DFT results

compound & space group & system & functional & remark & result \\
\hline
H_i near the amorphous-SiO2/β-Ga2O3(-201) heterointerface & - & 1.6 Å into the amorphous SiO2 from interface 2, bonded to 1 O at charge +1, bonded to 1 Ga at charge -1, Fermi level at the VBM of β-Ga2O3, against H2 molecules & HISS & one site in one model; not checked against measurements & formation energy of the defect with charge q = -1 4.70 eV \\
Si(001)-(2×1) with all other surface sites capped by H & - & reaction GaCl3(g) → GaCl2* + Cl* (dissociative adsorption) at the two atoms of one dimer (bare Si and bare Si), lateral cell area of 2.36 nm² & rev-vdW-DF2//r2SCAN+rVV10 & not checked against measurements & E_ads before reaction (negative = bound) -1.56 eV \\
bare RuAl(110) & - & ordered monolayer of the carboxylic acid C9H18O2 (R-COOH → RCOO* + ½ H2, R = octyl), 3.99 molecules per nm², 1 per cell & rev-vdW-DF2 & r2SCAN+rVV10's magnetism here may be an artefact & gauche defect count of the molecular tails 0 per cell; ⟨N_bonds⟩ (molecule–surface) 2 per molecule; adsorbate oxygen to surface aluminum bond length 1.92 Å; adsorbate oxygen to surface ruthenium bond length 2.13 Å \\
[Co(C7H6N2)(OH)(H2O)3]⁺ cation in water & - & trigonal bipyramidal, quartet, ligand bound by 1 ring N, protonated at ring N; ligand, in any protonation state: benzimidazole & B3LYP-D4/C-PCM with 12 explicit outer waters & - & mean Co–N_ring bond distance 2.038 Å; mean Co–O(hydroxo) distance 1.966 Å; mean bond length ⟨Co–Ow⟩ 2.156 Å; number of H-bonds donated by the solute to the outer waters 8; number of HOH···solute hydrogen bonds from the outer waters 5 \\
PtS2 monolayer on a polar single-layer CuBiP2S6 substrate & - & √3×√3 matched to 1×1, rotated by 30°, polar layer strained for commensurability, going from polar dipole away from PtS2 to polar dipole toward it & HSE06 on r2SCAN+rVV10 geometries & not checked against measurements & change in the atom-averaged electrostatic potential difference V(PtS2) − V(polar layer) 0.350 V \\
P63mc GaN containing 1.2×10²¹ cm⁻³ of Cl_N substitutional defects (2.78% of N sites) & - & non-SOC calculation, ordered array of neutral impurities, host at its undoped r2SCAN lattice constants & HSE06 on r2SCAN geometries & not checked against measurements & Fermi energy referenced to the CBM (RBA, dopant-free host, same electron density) 1.807 eV; rigid-band DOS at EF of the host at the same n-type carrier concentration 3.2e+21 per eV per cm³ \\
HBr(ad) → Br(ad) + H(ad) on the Si-terminated tetragonal MoSi2(112) slab pre-dosed with 6.5 Br per nm² & - & lateral cell area: 1.24 nm² & harmonic transition-state theory on RPBE//rev-vdW-DF2 & the layer has a lower arrangement that the search missed; the surface itself rearranges & log10 of the reactive sticking coefficient at 300 °C, neglecting site blocking by the layer -11.2 \\
fluorinated monoclinic HfO2(-111), with 18.3 F per nm², after adding 3.1 HF per nm² & - & one impact of a neutral 25 eV Ar atom, perpendicular incidence, target point 0.1 Å from the highest Hf, line 0.82 Å from F lying 1.7 Å above the top and 0.10 Å from Hf lying at the top, substrate at 0 K & RPBE on r2SCAN geometries & not checked against measurements; a longer run might end differently; one trajectory, not a mean & ΔE from the pre-impact slab and free projectile to the relaxed slab and everything that left it, at rest 0.96 eV \\
Si3Ge in the P-4m2 structure with 0.521% substitution of Si by Ga (1.9×10²⁰ cm⁻³) & - & ordered alloy, neutral dopant supercell, mm2 site bonded to 2 Si and 2 Ge, cell not relaxed after doping (undoped r2SCAN lattice), no spin-orbit & TASK on r2SCAN geometries & not checked against measurements; another form is close in energy, and other methods may prefer it & Ω_cell × rms hole–dopant matrix element Mkk′ for k and k′ 0.40 Å⁻¹ apart at 0.08 eV from the band edge 250 eV Å³ \\
TiSi2 & Fddd & Ni randomly substituted for Ti, Ti-site fraction 36%, overall site fraction 11.9/100, no phonons, direction-averaged & LDA + Kubo-Greenwood on PBEsol geometries & - & electrical resistivity in the T → 0 limit 181 uOhm cm; residual resistivity per unit defect concentration 15 μΩ cm per % of sites \\
dimer-reconstructed Si0.5Ge0.5(100) bearing OH on Si and H on Ge in all dimers, in an alternating left-right pattern along the row & - & Zr atom (in C11H24N3Zr; bonded to 3 N and 5 C, and to O of the surface) of reacted ZrCp(NMe2)3 (turned into C11H24N3Zr (with H from the slab, on O)), at a coverage of 0.82/nm² & r2SCAN ΔSCF on r2SCAN+rVV10 geometries & its lab check passed, but had no case like this; one random arrangement of the alloy; its calibration, in a metal, may not carry over; other products may be lower; less sure, as electrons probably drifted into a level that the hole pulls down; less sure for a transition metal in a compound & Zr 3d5/2 core ionization energy (relative to the vacuum level of the surface with no adsorbate, calibrated using one experimental peak) 185.18 eV \\
interstitial H in amorphous In-Ga-Zn oxide (In:Ga:Zn = 3:1:1) & - & mean over samples & r2SCAN + transition-state theory & a learned potential made the glass; the activation energy is too high, to judge by measurements & base-10 logarithm of the defect diffusivity in cm²/s at 100 °C in the +1 charge state -18.1; base-10 logarithm of the defect diffusivity in cm²/s at 200 °C in the +1 charge state -14.5 \\